First-principles data

La3Rh9B2Ge (space group P-3m1) | r2SCAN | ΔE_f -0.69 eV/atom
CsLi3Nb4S12 (space group Im-3) | MACE-MPA-0 (machine-learned potential) | ΔE_f -0.83 eV/atom
BaMgAl2Si (space group Imm2) | HSE06 (remark: doubtful: it includes the strain energy of another functional's geometry) | ΔE_f -0.29 eV/atom
LuAlH6 (space group Fm-3m) | r2SCAN+D4 (remark: doubtful: it includes the strain energy of another functional's geometry) | ΔE_f -0.18 eV/atom
BaRuO3 (barium ruthenate) (space group P63mc) | LAK (remark: doubtful: it includes the strain energy of another functional's geometry) | ΔE_f -2.08 eV/atom
TaWMo (space group Fmm2) | PBEsol | ΔE_f -0.08 eV/atom
SrPt2GaGe (space group P4/nmm) | TM (remark: doubtful: it includes the strain energy of another functional's geometry) | ΔE_f -0.78 eV/atom
TiNbAu (space group P4/nmm) | PBEsol | ΔE_f -0.32 eV/atom